DFT results

| crystal | space group | system | method | remark | result |
|---|---|---|---|---|---|
| wurtzite InN | P6₃mc | arsenic-for-indium substitution, q = +2, without phonon-carrier scattering, orientational average | r2SCAN + T-matrix and Boltzmann transport | this method missed its lab check on dopants that give free carriers; the defect's scattering is probably a little low | critical defect concentration for a 10% drop in κL at room temperature 6.4e+18 cm^-3; critical defect concentration for a 50% drop in κL at room temperature 1.3e+20 cm^-3 |
| a-InGaZnO (In:Ga:Zn = 1:2:1) | - | Zn atom (bonded to 4 O at 1.93 to 2.10 Å), quenched sample no. 2, free of defects | r2SCAN with semicore states | such values missed their lab check; a learned potential made the glass; the sign means little, as η is near 1 | zinc-67 quadrupolar coupling C_Q 10.5 MHz |